First-principles data

Formula; System; Method; Remark; Result; lab value
SiO2/Si(111) interface; "Si atom (bonded to 4 O at 1.59 to 1.64 Å; 4.0 Å from the defect's centre; 2.2 Å into the amorphous SiO2 from the interface) at an O dangling bond (backed by one Si) (charge 0; spin moment 1 μB; 4.2 Å into the amorphous SiO2 from the interface) in a stack"; r²SCAN ΔSCF on HSE06 geometries; "atoms' shifts narrowly missed their lab check; one small model of the interface; the mean of any spin-split line; atoms move off their sites; the defect has rebonded away from its first site; the frozen core made Si's shifts 12% too large in test molecules; includes this model's interface dipole"; Si 2p XPS chemical shift from the mean binding energy inside the defect-free silicon 3.92 eV; -
heavily selenium-doped 3C-SiC (F-43m, doping concentration 1.5×10²¹ cm⁻³, 3.12% C-site substitution); neutral dopants on a regular lattice, r2SCAN cell of the dopant-free crystal, SOC off; LAK on r²SCAN geometries; not checked against measurements; "shift of the lowest split CBM level upon doping -0.817 eV; spectral weight of the lowest level of the split conduction band edge 32 %; ΔE of the second-lowest split CBM level (doped minus undoped) -0.003 eV; spectral weight of the first excited sublevel of the split conduction band minimum (CBM) 66 %"; -
bare (111)-oriented rhodium surface; ordered monolayer of the carboxylic acid C7HF5O2 (R-COOH → RCOO* + ½ H2, R = pentafluorophenyl); optB88-vdW on rev-vdW-DF2 geometries; "not checked against measurements; a small difference, which magnifies errors"; "reaction energy per additional molecule as coverage goes from 2.68 to 3.22 nm⁻² (negative if favourable) -2.3 eV; reaction energy per additional molecule as coverage goes from 3.22 to 4.02 nm⁻² (negative if favourable) -2.3 eV"; -
first intermediate in the aqueous cleavage of the Si-O bond of SiF3-OZr(OH)3 (a cluster model of a silicate of Zr) by F⁻; "3 further explicit waters, etchant at 1 mol/L, associative path; at this point: adduct"; ωB97M-V/SMD//B3LYP-D4; -; "Wiberg bond index (WBI) for the Si-O bond to the departing group 0.79; net atomic charge of the silicon centre from intrinsic atomic orbitals 2.01 e; intrinsic atomic orbital (IAO) charge of the departing oxygen -0.98 e"; -
aluminum nitride (AlN); substitutional Mg on the Al site complexed with substitutional Mg on the Al site, charge -1, spin 1/2, about Cs symmetry, nucleus: N with 2 Al at 1.86 Å and 2 Mg at 2.07 to 2.14 Å, with the most spin; HSE06; -; p-projected spin magnetization within the atom's PAW sphere 0.463 electrons; -
wurtzite cadmium(II) sulfide; substitutional I on the S site; r²SCAN+rVV10 with HSE06 band edges + a hydrogenic model with r²SCAN's band mass; this method missed its lab check; "(+/0) CTL above the VBM 2.20 eV; (+/0) CTL below the CBM 0.03 eV"; CdS (P63mc): defect level below the conduction band 32.1 meV (for I, donor, S site), defect level below the conduction band 32.1 meV (for I, donor)
interstitial O near the a-HfO2/a-InGaZnO4 interface; 1.1 Å into the amorphous InGaZnO4 from interface 1, bonded to 1 Hf + 1 O + 1 Zn at charge +2, bonded to 2 In + 1 Zn at charge -2, Fermi level at the VBM of amorphous InGaZnO4, against O2 molecules; HSE06; "one site in one model; includes a wider rearrangement of the stack; not checked against measurements"; E^f (q = +1) -0.33 eV; -
the gas-phase dissociation SnMe3(NiPr2)⁺ → SnMe2(NiPr2) + CH3⁺; -; ωB97M-V//ωB97X-D3(BJ); not checked against measurements; D(0 K) 5.82 eV; -
Ta at the Σ7(321)[-111] symmetric tilt GB in fcc Ir; on Ir sites, solute coverage 3.62 atoms/nm²; r²SCAN; -; "minimum Ta-Ir distance 2.62 Å; Ta solute Bader net charge 1.77 e; expansion normal to the boundary relative to the clean boundary 0.06 Å"; -
bare w-ZnO(10-10); "surface Zn atom (bonded to H and 3 O; 0.1 Å above the adsorbate-free surface's top heavy atom) beside reacted Si2H6 (split into H4Si2 (on O and Zn) and 2 × H (on Zn)), adsorbate coverage of 0.75 per nm²"; r²SCAN on r²SCAN+rVV10 geometries; other products may be lower; "Bader charge on Zn in the ground state 1.15 e; Bader atomic charge q(Zn) in the core-hole final state, hole charge counted 1.69 e"; -
wz-CdS (P6_3mc) with 1.39% Br substitution on the S sublattice, 2.8×10²⁰ cm⁻³; without spin-orbit coupling, r2SCAN+rVV10 cell size and shape kept as before doping, periodically spaced neutral dopants; TASK on r²SCAN geometries; the same calculation in HSE06 missed its lab check; "theoretical band gap change of the undoped host at the same electron concentration in a jellium background -0.025 eV; upward shift of the absorption onset energy (pristine host, same electron density, uniform neutralising background) 0.642 eV; electron optical effective mass (undoped host, same electron concentration, jellium background) 0.330 m_0; unscreened plasma frequency of the undoped host with the same number of electrons in a jellium background 1.08 eV"; -
reaction NiCp(NO)* → Ni(cyclo[CCHCHCHCH])(NO)* + H* on Ni/Si-terminated NiSi(111) precovered with 2.6 Si per nm²; in-plane cell area 1.16 nm²; r²SCAN+rVV10//rev-vdW-DF2; "the same calculation in rev-vdW-DF2 missed its lab check on clean surfaces' barriers; it binds differently on the clean surface"; TS energy shift, covered minus clean surface, gas-referenced 0.68 eV; -